| Crystal | Symmetry | Case | Method | Remark | Seebeck coefficient S at T = 600 K and doping concentration 1e+18 cm⁻³ [uV/K] | Seebeck coefficient S at T = 600 K and doping concentration 1e+19 cm⁻³ [uV/K] | Seebeck coefficient S at T = 600 K and doping concentration 1e+20 cm⁻³ [uV/K] | Seebeck coefficient S at T = 600 K and doping concentration 1e+21 cm⁻³ [uV/K] |
|---|---|---|---|---|---|---|---|---|
| Ca2ZrSnO6 | R3 | mobile holes (h⁺) | r²SCAN + SOC | The holes are so heavy that they may hop rather than move in bands, which the calculation assumes | 879 | 681 | 482 | 285 |
| LaAgO3 | Pbcm | mobile holes (h⁺) | r²SCAN + SOC | The undoped crystal's own electrons and holes change the coefficient by 10 μV/K or more up to 10¹⁸ per cm³ at 900 K, and the second set's often at heavier doping and lower temperature too. Those values hang on the gap, and on giving electrons and holes the same relaxation time. r2SCAN usually makes a gap too narrow. HSE06 gives these bands a gap of 2.71 eV | 764 | 565 | 368 | 177 |
| SrLa2O4 | Cmcm | holes | HSE06 + SOC | - | 795 | 597 | 398 | 200 |
| wolframite-type indium niobate | - | electron carriers | r²SCAN + SOC | - | -760 | -562 | -364 | -176 |